Calculated properties

Within HSE06 hybrid DFT, Cr5P4O16 (space group P-1) is found to have a theoretical E_gap of 2.88 eV.
VZr2NaF11 (space group C2/m) was studied in r²SCAN+U, where its D_calc equals 3.55 g/cc and its energy above the convex hull of competing phases equals -6 meV atom⁻¹.
Within r2SCAN meta-GGA, Pt12Ca2Si7 (space group P-3) is found to have a net spin moment of 0.00 μ_B/atom.
a (100)-oriented WSnO4 surface (space group Pnna) was studied in r2SCAN meta-GGA, where its surface formation energy equals 0.37 J/m².
BiInO3 (space group Pna21) was studied in HSE06 hybrid DFT, where its theoretical minimum direct band gap equals 4.26 eV.
a (101)-oriented V2Mg2CuO8 surface (space group P21/c) was studied in r²SCAN+rVV10, where its surface formation energy equals 1.08 J/m².
Within a photovoltaic cell's simulation (drift-diffusion, with HSE06's gap and AMSET on r²SCAN's bands), CaGeTe2 (space group R-3m) (light: 638, lifetime: 1, gap: HSE06, bands: semilocal) is found to have a power conversion efficiency under 638 nm laser illumination of 60.3 %, an open-circuit voltage under 638 nm laser illumination of 1.45 V, a short-circuit responsivity under a 638 nm laser of 491 mA/W and a fill factor under 638 nm laser illumination of 85 %.
Mn3P (space group I-4) was studied in r2SCAN meta-GGA, where its shear modulus equals 62 GPa and its E-modulus equals 147 GPa.